Simulation summary

HSE06 on r²SCAN geometries run on a-InZnO (In:Zn = 1:5), In atom (neighbours O at 2.07, 2.08, 2.13, 2.14 and 2.18 Å; nearest metal Zn at 2.82 Å; 5.03 Å from the defect) at an O vacancy holding one H (charge 0; as H on metal; the missing O was bonded to 2 In and 1 Zn; nearest metals Zn at 2.0 Å, In at 2.1 Å, In at 2.6 Å, Zn at 2.8 Å and Zn at 3.0 Å) (remark: not checked against measurements; a learned potential made the glass; it may ionize in a larger cell; this method's Ga and In couplings were 30 to 70% too small in two measured radicals; the isotropic part lacks core polarization; this form is never the stable one in HSE06) finished: a_iso(¹¹⁵In) = 90.0 MHz, weakest principal hyperfine coupling to the indium-115 nucleus = 86.0 MHz, intermediate-magnitude principal value of the ¹¹⁵In hyperfine tensor = 87.0 MHz, A_max(¹¹⁵In) (hyperfine principal value of largest magnitude) = 96.0 MHz
r2SCAN run on Cu [Fm-3m], Mn_Cu + O_i defect complex, 108-site cell, d_pair = 3.05 Å, 3 host neighbors in common, CN(O–Cu) = 6 finished: local magnetic moment on Mn = 3.98 Bohr magnetons, local magnetic moment on O = 0.02 Bohr magnetons
rev-vdW-DF2 run on CHC(O)CCHO(ads) → CHCC(CH)O(ads) + O(ads) on the Ir(100) surface (remark: the barrier may be too low, as DFT didn't follow the whole path) finished: r(C···O) of the scissile bond in the transition structure = 2.22 Å, absolute value of the transition-state imaginary frequency, frozen slab = 190 cm-1, net Bader charge on the adsorbate in the activated complex = -1.18 e, zero-point energy correction to the forward activation energy = -0.08 eV
harmonic transition-state theory on r²SCAN+rVV10//rev-vdW-DF2 run on the reaction SiH2Cl2* → SiH2Cl* + Cl* on Si-terminated CoSi2(111) precovered with 2.7 Me-amd per nm², 1.49 nm² cell, Me-amd: N,N'-dimethylacetamidinate (remark: the same calculation in rev-vdW-DF2 missed its lab check on clean surfaces' barriers; the layer has a lower arrangement that the search missed; the barrier may be too low, as DFT didn't follow the whole path; any barrier to entering the layer is left out) finished: log10 of the reactive sticking probability at 300 °C, assuming no blocking by the layer = -0.8
optB86b-vdW on r²SCAN geometries run on RhAl [Pm-3m], vacancy-assisted Au migration, Al sublattice, paired with V_Al, rich limits at the elemental references or the onset of spontaneous vacancy formation, other compounds not considered (remark: the same calculation in r2SCAN missed its lab check; diffusion in real samples may be far faster) finished: activation energy for diffusion including vacancy formation in the rhodium-rich limit = 2.58 eV, activation energy for diffusion including vacancy formation in the aluminum-rich limit = 4.31 eV
r²SCAN+rVV10 run on amorphous SiO₂ slab bearing 4.1 OH per square nanometer of surface, band of the rock of CH3 bonded to N (the lower in wavenumber of 2 such; 3 modes per cell) at the reacting site after the step O-H* + Hf(NEtMe)4 → O-Hf(NEtMe)3* + HNEtMe, cell covering 1.5 square nanometres (remark: such values missed their lab check in r2SCAN+rVV10; one small patch, and a learned potential made the glass; the product may have lower forms) finished: lowest harmonic frequency in the band = 1106 cm-1, max. harmonic freq. in the band = 1130 cm-1
HSE06 ΔSCF on r²SCAN+rVV10 geometries run on hydroxylated α-Al2O3(0001), with 15.3 bridging OH per nm², C atom (in a molecule with no bond to the surface; bonded to 2 O and C) of intact adsorbed EtCOOH, coverage 0.73 per nm² (remark: less sure, as electrons probably drifted into a level that the hole pulls down) finished: binding energy E_b of the carbon 1s level with respect to the vacuum level of the surface without adsorbates (calibrated to one measured line) = 293.71 eV
HISS + transition-state theory with a kT/h prefactor run on unsaturated bond on a Si atom bonded to three N atoms, close to the interface of Si₃N₄ on GaN(1-100), 4.5 Å into the amorphous Si3N4 from interface 1, total charge 0, reaction: Si• + H2 → Si-H + H (remark: one path at one site in one model; the released atom ends up bonded, not free; not checked against measurements) finished: log10(k_forward [s⁻¹]), ZPE included, at 125 °C = 8.2, log10(k_forward [s⁻¹]), ZPE included, at 400 °C = 10.3
HSE06 run on 4H-SiC [P6₃mc], substitutional Ca on the Si site (Ca(Si)), 4H polytype, charge 0, spin 1, on the quasi-cubic site of Si, about Cs symmetry, nucleus: Si with 4 C at 1.86 to 1.91 Å, 1.86 Å from the atom with the most spin, mean of 4 alike finished: integrated spin magnetization in the atom's Voronoi volume = 0.003 electrons, site-projected net spin of s character (PAW sphere) = -0.003 electrons, N_p↑ − N_p↓ in the atom's PAW sphere = -0.009 electrons, d-orbital spin population in the atom's PAW sphere = 0.010 electrons
HISS run on Si on Ga's site with added H near the interface of Al2O3 on GaN(0001), d = 3.5 Å into GaN, interface 1: Ga-polar GaN(0001)/Al₂O₃ (remark: one site in one model; shallow levels aren't counted; the passivant doesn't stay bonded at the defect; its depth differs with its charge) finished: thermodynamically stable charge state for E_F at the GaN valence band maximum = 2 e, stable defect charge state at E_F = E_C of GaN = 0.00 e
HSE06 run on ordered Hf₀.₅Zr₀.₅O₂ [Pc], Al–Ta defect pair (Al(Zr)–Ta(Hf)), polar orthorhombic phase, Hf and Zr in alternate (001) planes, charge -1, spin 1/2, about C1 symmetry, nucleus: Hf with 7 O at 2.09 to 2.32 Å, 3.42 Å from the atom with the most spin (remark: hardly checked against measurements for such a metal; the isotropic part lacks core polarization) finished: isotropic component of the ¹⁷⁷Hf hyperfine tensor = 10.7 MHz, axial part (A∥ − A_iso)/2 of the ¹⁷⁷Hf hyperfine tensor = -0.51 MHz
LAK on r²SCAN geometries run on a-GaZnO (Ga:Zn = 1:5), O atom (bonded to 2 Ga and 2 Zn; 2.59 Å from the defect) at an O vacancy holding one H (charge -1; as H on metal; the missing O was bonded to 1 Ga and 3 Zn; nearest metals Ga at 1.6 Å, Zn at 1.8 Å, Zn at 2.1 Å, Zn at 2.7 Å and Ga at 3.2 Å) (remark: such values missed their lab check; a learned potential made the glass; metals trap two of the electrons, and in HSE06 such forms are almost never as stable as charge +1; the sign means little, as η is near 1) finished: ¹⁷O quadrupolar coupling constant C_Q = 2.28 MHz
r²SCAN+rVV10 run on Ge(001) surface with a 2×1 surface unit cell and Cl termination, reaction GeCl2(g) + Cl* → GeCl3* (insertion in a surface bond) at a surface Sn atom next to Ge, cell cross-section 2.56 nm² parallel to the surface finished: length of the newly formed Ge-Sn bond in the product = 2.63 Å, length of the newly formed Ge-Cl bond in the product = 2.15 Å
r²SCAN+rVV10//rev-vdW-DF2 run on bond scission in HfBr₃* yielding HfBr₂* + Br* on Si-terminated HfSi(210) (axes chosen so that b < c < a) (remark: the same calculation in rev-vdW-DF2 missed its lab check; the saddle has no imaginary mode on a rigid slab) finished: activation energy from the adsorbed reactant = 0.71 eV
r²SCAN on r²SCAN+rVV10 geometries run on clean Ta(110) surface, surface Ta atom (bonded to 10 Ta, and to 2 C of the adsorbate; level with the adsorbate-free surface's top heavy atom) beside reacted C2H4 (split into C2H2 (on Ta) and 2 × H (on Ta)), adsorbed at a surface density of 0.81 × 10¹⁴ per cm² (remark: other products may be lower) finished: ground-state partial charge on Ta from Bader analysis = 0.44 e, Ta Bader charge (core-hole state, incl. hole charge) = -0.29 e
harmonic transition-state theory on r²SCAN+rVV10//rev-vdW-DF2 run on reaction Rh(MeCp)(chd)* → Rh(chd)* + (MeCp)* on Rh(211) precovered with 11.2 H per nm², 1.78 nm² cell, chd: 1,3-cyclohexadiene (remark: the same calculation in rev-vdW-DF2 missed its lab check on clean surfaces' barriers; the slab's lower magnetic state isn't used; may be too fast, as any rise to the separated fragments isn't counted) finished: log10 of the reactive sticking probability at 300 °C, assuming no blocking by the layer = 0.0
ωB97M-V/C-PCM//B3LYP-D4 with no outer waters run on C₃H₂O₄²⁻ coordination to aqueous [Sc(C₃H₂O₄)(H₂O)₄]⁺ forming [Sc(C₃H₂O₄)₂(H₂O)₂]⁻ with loss of 2 H₂O, ligand, in any protonation state: malonate (remark: the same calculation in ωB97M-V/SMD missed its lab check) finished: decadic logarithm of the complexation constant at 25 °C = 25.5
r²SCAN ΔSCF on HSE06 geometries run on amorphous Al2O3 on amorphous InGa3Zn2O8, O atom (bonded to 3 Al at 1.79 to 1.86 Å; 1.2 Å into the amorphous Al2O3 from the interface) in a stack (remark: atoms' shifts narrowly missed their lab check; one small model of the interface) finished: O 1s binding energy shift relative to the average inside the amorphous Al₂O₃ = 0.30 eV
HSE06 (partly with r²SCAN force constants) + T-matrix and Boltzmann transport run on zinc-blende InP [F-43m], interstitial C (Cᵢ), N_defect = 1e20 cm^-3, charge state +2, free-carrier scattering omitted (remark: the same calculation in r2SCAN missed its lab check on dopants that give free carriers; the defect's scattering is probably a little low; from a small supercell, whose images affect the defect strongly) finished: κ_L reduction at room temperature = 76 %, defect contribution to the thermal resistivity at room temperature = 45 m K/kW
r2SCAN run on amorphous In-Ga-Zn oxide (In:Ga:Zn = 3:2:1), hydroxyl's H at interstitial H (charge -1; with two electrons trapped on metals) (remark: such values missed their lab check, which had only other elements; a learned potential made the glass; most sites may ionize in a larger cell; some sites aren't minima in HSE06; some sites include a lasting rearrangement of the glass; most sites are probably less stable than at charge +1) finished: mean abs(C_Q) of ²H over 3 sites where the attached O is coordinated by 3 In = 0.257 MHz, mean magnitude of the ²H quadrupolar coupling constant C_Q over the 6 sites whose O is bonded to 1 In and 1 Ga = 0.250 MHz, size of the quadrupole coupling C_Q of ²H (mean over the 3 sites where its O is bonded to 1 In, 1 Ga and 1 Zn) = 0.244 MHz
ωB97X-D3(BJ) run on gas-phase ligand exchange via proton transfer RhCl₃ + CH₃C(O)OH → Rh(CH₃C(O)O)Cl₂ + HCl (remark: a ground state's spin is unsure) finished: ΔS‡(298 K, 1 bar) from separated reactants on the triplet surface = -164.9 J/(mol K), zero-point energy contribution to the activation enthalpy relative to the separated reactants on the triplet pathway = -11.3 kJ/mol
rev-vdW-DF2 on r²SCAN+rVV10 geometries run on single Sc atom on unsupported 1H-phase WS₂ monolayer with one substitutional O at an upper-face S site (remark: the same calculation in r2SCAN+rVV10 missed its lab check) finished: E_bind at the most favourable binding site, free-atom reference, positive when bound = 3.04 eV, transition-state energy for penetration relative to the free atom = 1.44 eV, most favourable site energy, adatom on the perfect sheet taken as zero = -1.22 eV, energy difference between the penetration transition state and an adatom on the pristine sheet, positive if the transition state is higher = 3.25 eV
HSE06 run on wz-ZnO:Na,Y with 16.7% Na and 16.7% Y as percentages of all cation sites, zero pressure, one Zn₃₂Na₈Y₈O₄₈ SQS (remark: the same calculation in r2SCAN+rVV10 missed its lab check) finished: ε_∞ perpendicular to c = 3.49, out-of-plane optical dielectric constant (parallel to c) = 3.52
r2SCAN run on Ru [Fm-3m], under equibiaxial tensile strain in the (100) plane, relaxed along the normal (remark: run without spin, though a magnetic state lies lower at the highest stress; past the first instability in r2SCAN) finished: ε_⊥ at biaxial strain ε_∥ = 13% = -12.9 %, ε_⊥ at biaxial strain ε_∥ = 14% = -22.6 %
r²SCAN+rVV10 on r²SCAN geometries run on interstitially incorporated Rh in amorphous CaMgSi₂O₆, defect charge +2, E_F at mid-gap, mean over cells (lowest-energy site in each) (remark: not checked against measurements; a learned potential made the glass) finished: E_sol (ref. bulk Rh) = 2.96 eV, solution energy relative to a free Rh atom = -2.83 eV
ωB97X-D3(BJ) run on gaseous Mo((CH3)3CN)2(N(CH3)2)(OOH) finished: μ = 2.82 D
r²SCAN ΔSCF on HSE06 geometries run on amorphous HfO2 on amorphous Al2O3, Al atom (bonded to 5 O at 1.78 to 1.98 Å; 6.4 Å from the defect's centre; 2.1 Å into the amorphous Al2O3 from the interface) at interstitial H (charge -1; 2.3 Å into the amorphous HfO2 from the interface) in a stack (remark: atoms' shifts narrowly missed their lab check; one small model of the interface; the frozen core made Al's shifts 12% off in test molecules) finished: Al 2p binding energy shift relative to the average inside the defect-free amorphous Al₂O₃ = 0.00 eV
PBE0-D3(BJ)//ωB97X-D3(BJ) run on gas-phase dissociative ionization e⁻ + PtMe2(PMe3) → PtMe2⁺ + PMe3 + 2 e⁻ (remark: not checked against measurements) finished: thermodynamic threshold (T = 0 K) = 10.14 eV
optB88-vdW//rev-vdW-DF2 run on cleavage of Al(C₂H₅)I₂* into Al(C₂H₅)I* and I* on the Al/Cu-terminated (101) surface of θ-phase CuAl₂ (remark: the same calculation in rev-vdW-DF2 missed its lab check) finished: activation energy from the adsorbed reactant = 0.01 eV, transition-state level on the energy profile, with the gas-phase reactant as zero = -1.87 eV
rev-vdW-DF2 run on hydrogen transfer to the surface (SiH₃CH₃* → SiH₂CH₃* + H*) on tetragonal WSi₂(112) with Si termination and an initial Si adatom density of 14.5 nm⁻², 1.24 nm² of surface per periodic cell (remark: this method missed its lab check on clean surfaces' barriers; the surface itself rearranges; the layer rearranges into a lower form than its reference; an adsorbed state may be short-lived; the search may have missed a lower arrangement of the layer) finished: activation energy from the adsorbed reactant = 0.40 eV
r²SCAN+rVV10 run on short-circuited Al(001)/PbZr₀.₅Ti₀.₅O₃(001)/Al(001) capacitor with a tetragonal P4mm film, 16 cation planes thick, ending in (Zr,Ti)O2 below and PbO above, ordered alloy, fcc Al strained to fit the film, abrupt single-domain model, polarized away from the top interface, planes counted from the interface that the polarization points away from (remark: not checked against measurements) finished: DOS(E_F) of cation plane 1 = 0.035 per eV per cation, DOS(E_F) of cation plane 2 = 0.0053 per eV per cation, DOS(E_F) of cation plane 3 = 0.00042 per eV per cation, DOS(E_F) of cation plane 4 = 0.00014 per eV per cation, DOS(E_F) of cation plane 5 = 1e-05 per eV per cation, DOS(E_F) of cation plane 6 = 5.3e-06 per eV per cation
HSE06 on r²SCAN+rVV10 geometries run on Al-W co-doped Pbcn Hf₀.₅Zr₀.₅O₂ (12.5 cat.% Al, 6.25 cat.% W), zero pressure, one Hf₁₃Zr₁₃Al₄W₂O₆₄ SQS (remark: not checked against measurements) finished: ΔE_HOMO relative to the polar Pca2_1 phase, aligned at the anions = -0.10 eV, lowest unoccupied level relative to that of the polar Pca21 phase, aligned at the anions = 0.09 eV